## cubic Y2O3 (Ia-3), indium substituting for yttrium (InY), 8a site, CN = 6 (O), d_avg = 2.28 Å
HSE06 results
distance from the In atom to its nearest neighbour, O (charge 0): 2.23 Å
displacement of the In atom from the lattice site (charge 0): 0.00 Å
distance from the In atom to its nearest neighbour, O (charge -2): 2.61 Å
displacement of the In atom from the lattice site (charge -2): 0.34 Å